Computed values

compound & system & theory & remark & result \\
\hline
the reaction CH3CH2OH* → CH3CH2O* + H* on Mo(110) precovered with 8.9 Cl per nm² & 1.12 nm² cell & harmonic transition-state theory on RPBE//rev-vdW-DF2 & - & log10 of the reactive uptake coefficient at 300 °C, excluding site blocking by the layer -20.5 \\
reaction Rh(EtCp)(cod)* → Rh(EtCp)* + cod* on Rh(111) precovered with 7.6 O per nm² & 1.57 nm² cell, cod: 1,5-cyclooctadiene & harmonic transition-state theory on RPBE//rev-vdW-DF2 & the layer has a lower arrangement that the search missed; the search may have missed a lower arrangement of the layer; the path may rise further; only an estimate, as no saddle converged; may be too fast, as any rise to the separated fragments isn't counted & log10 of the reactive uptake coefficient at 300 °C, excluding site blocking by the layer -20.0 \\
HCOOH* → COOH* + H* on Ru(0001) precovered with 0.6 cymene nm⁻² & 1.59 nm² cell, cymene: p-cymene & harmonic transition-state theory on RPBE//rev-vdW-DF2 & any barrier to entering the layer is left out & log10 of the reactive uptake coefficient at 300 °C, excluding site blocking by the layer -7.1 \\
the reaction Ir(hfac)(CO)2* → Ir(CF3C(O)CC(CF3)O)(CO)2* + H* on Ir(111) precovered with 11.2 Al per nm² & 1.61 nm² cell, hfac: hexafluoroacetylacetonate & harmonic transition-state theory on optB88-vdW//rev-vdW-DF2 & the same calculation in rev-vdW-DF2 missed its lab check on clean surfaces' barriers; the surface itself rearranges; the layer rearranges into a higher form than its reference, and a lower one may exist; the search may have missed a lower arrangement of the layer; only an estimate, as no saddle converged; may be too fast, as any rise to the separated fragments isn't counted; further bonds break past the saddle & log10 of the fraction of gas-phase collisions with the surface that lead to reaction at 300 °C 0.0 \\
the reaction SiHCl3* → SiHCl2* + Cl* on Si-terminated PtSi(011) (axes b < a < c) precovered with 15.8 Si per nm² & 1.58 nm² cell & harmonic transition-state theory on RPBE//rev-vdW-DF2 & the search may have missed a lower arrangement of the layer; the saddle is mainly another motion than the bond's breaking & log10 of the fraction of gas-phase collisions with the surface that lead to reaction at 300 °C -13.0 \\
reaction NiCp(NO)* → Ni(NO)* + (Cp)* on Ni/Si-terminated NiSi(111) precovered with 5.2 Cl per nm² & lateral cell area: 1.16 nm² & harmonic transition-state theory on RPBE//rev-vdW-DF2 & the saddle has no imaginary mode on a rigid slab; the surface itself rearranges; the layer rearranges into a higher form than its reference, and a lower one may exist; the search may have missed a lower arrangement of the layer; a lower path may have been missed; DFT didn't follow the whole path; may be too fast, as any rise to the separated fragments isn't counted & log10 of the reactive uptake coefficient at 300 °C, excluding site blocking by the layer -28.0 \\
bond scission step AlI$_{3}$* → AlI$_{2}$* + I* on the Al/Ir-terminated (110) facet of IrAl at an initial coverage of 9.8 F* per nm² & lateral cell area: 1.02 nm² & harmonic transition-state theory on RPBE//rev-vdW-DF2 & the layer has a lower arrangement that the search missed; the barrier may be too high, as the path starts above the reactants' lowest state; the saddle has no imaginary mode on a rigid slab; the surface itself rearranges; the layer rearranges into a higher form than its reference, and a lower one may exist; the search may have missed a lower arrangement of the layer; may include a further rebuilding of the surface; may be too fast, as any rise to the separated fragments isn't counted & log10 of the reactive uptake coefficient at 300 °C, excluding site blocking by the layer 0.0 \\
reaction AlH3(N(CH3)3)* → AlH3* + N(CH3)3* on Al/Sc-terminated Al3Sc(111) precovered with 6.9 Cl per nm² & lateral cell area: 1.16 nm² & harmonic transition-state theory on r²SCAN+rVV10//rev-vdW-DF2 & the same calculation in rev-vdW-DF2 missed its lab check on clean surfaces' barriers; only an estimate, as no saddle converged; may be too fast, as any rise to the separated fragments isn't counted & log10 of the reactive uptake coefficient at 300 °C, excluding site blocking by the layer 0.0 \\